First-principles data

r2SCAN+rVV10 run on Ga2Se5 (space group C2), (20-1) surface finished: surface energy = 0.15 J/m2
r2SCAN meta-GGA run on orthorhombic Ba₂IrO₃ (001) (space group Immm) finished: surface energy = 0.55 J/m2